formula & case & method & remark & E$_{VB}$(K) − E_(VB−1)(K) [meV] & average electrostatic potential at the top-layer atoms relative to the bottom-layer atoms [mV] \\
\hline
a parallel bilayer of WSe2 in AbA BcB stacking & under a vertical pressure of 8 GPa, sites lettered from the bottom, anions in capitals & HSE06 on r2SCAN+rVV10 geometries & not checked against measurements & 160 & -125.0 \\
a parallel bilayer of MoSe2 in AbA BcB stacking & at -1% biaxial strain, sites lettered from the bottom, anions in capitals & HSE06 on r2SCAN+rVV10 geometries & not checked against measurements & 48 & -42.0 \\
3R-stacked bilayer MoS$_{2}$ (AbA BcB) & layers pressed together at 1 GPa, registry given from bottom to top, anions as capital letters & rev-vdW-DF2 with spin-orbit coupling & not checked against measurements & 85 & -75.3 \\
a parallel bilayer of H-MoTe2 in AbA BcB stacking & at -4% biaxial strain, sites lettered from the bottom, anions in capitals & HSE06 on r2SCAN+rVV10 geometries & not checked against measurements & 40 & -30.0 \\
AbA BcB-stacked Janus bilayer MoSSe (Se-Mo-S/S-Mo-Se) & site letters run upward through the stack, cations lowercase and anions uppercase & rev-vdW-DF2 with spin-orbit coupling & not checked against measurements & 79 & -73.9 \\